First-principles data

crystal & space group & theory & interband part of Im ε(ω) at a photon energy of 3 eV & interband part of Im ε(ω) at a photon energy of 5 eV \\
\hline
NbRh$_{6}$Sn & P4/mmm & r²SCAN & 22 & 7.3 \\
Pd$_{6}$GeSb$_{2}$ & P$\bar{6}$2m & r²SCAN & 11 & 6.7 \\